First-principles data

## Bi2ZnPdO6 (R3, no. 146)
DFT (r2SCAN) results
mean longitudinal polar phonon: 42 meV

## LaB5O9 (P21/c)
DFT (r2SCAN) results
mean longitudinal polar phonon: 66 meV

## alpha-SeO2
r2SCAN+rVV10 and r2SCAN results
mean longitudinal polar phonon: 66 meV

## half-Heusler NbRuSb (F-43m, no. 216)
DFT (r2SCAN) results
mean longitudinal polar phonon: 36 meV